DFT results

With PBEsol, we obtain for a 5-atom Au cluster on bare TiN(111), ending in Ti (lowest form found, unreacted with the surface) (remark: the same calculation in r2SCAN+rVV10 missed its lab check; includes a change of the slab's own moment; the program warned about an electronic state; the slab's magnetism may be an artefact) an Eb/n relative to isolated adatoms (positive = attractive) of 0.09 eV and a dissociation energy for loss of one atom as an isolated adatom of 0.12 eV.
With PBEsol, we obtain for Mo_6 on Si(111):CH₃, one CH₃ per outermost Si atom (most stable cluster geometry obtained, surface reaction not included) (remark: the same calculation in r2SCAN+rVV10 missed its lab check; an atom lies within the surface; includes the cost of raising sunken adatoms to the surface; rests on an intact structure that is metastable against reacting with the surface) an Eb/n relative to isolated adatoms (positive = attractive) of 0.57 eV and a dissociation energy for loss of one atom as an isolated adatom of 2.32 eV.